Calculated properties

With DFT (PBEsol), we obtain for a neutral Hf vacancy in AlCrHfC [P-6m2, no. 187] (simulation box of 32 atoms) a density of states within about 0.4 eV of the Fermi level of 0.671 states/eV per atom, a spin polarisation near the Fermi level of 20.89 %, a net spin moment of the cell of 8.335 μB and a largest spin moment on one atom of 1.531 μB.